Computed values

a free-standing (001) film of 8 cation layers cut from tetragonal (P42/nmc) ZrO2, indexed on a 3.6 × 3.6 × 5.2 Å cell, in-plane lattice relaxed, with areas as cut, bare by PBEsol on r2SCAN+rVV10 geometries (remark: not checked against measurements) => parent-crystal ΔE vs. bulk monoclinic (P21/c) 78.7 meV per cation
free-standing (101) slab of polar orthorhombic (Pca21) HfO<sub>2</sub> with 8 cation layers, polar axis along c, 1×2 cell, F⁻ adsorption on the positive face and F-for-O substitution on the negative face, 3 of each per 73 Å² cell by LDA on r2SCAN+rVV10 geometries (remark: not checked against measurements) => parent-crystal ΔE vs. bulk monoclinic (P21/c) 48.6 meV per cation, vacuum level on the side the polarization points toward minus that on the opposite side 1.11 eV